Simulation summary

| compound | space group | theory | result |
|---|---|---|---|
| Hg4SeS3 | Pmn21 | HSE06 | computed smallest valence-to-conduction band separation at the same k-point 0.27 eV |
| trigonal Sm2O2Se | P-3m1 | derived from HSE06, and from the study of doping limits (r2SCAN+rVV10, against HSE06's band edges) | energy span from the hole-doping limit to the electron-doping limit 4.23 eV |
| monoclinic Cu2VO3(AsO4) | Cm | r2SCAN+U | cell volume per atom 12.4 A^3/atom |
| perovskite MnVO3(100) surface | Pnma | r2SCAN+U | CO adsorption energy at a metal or metalloid cation site -0.47 eV |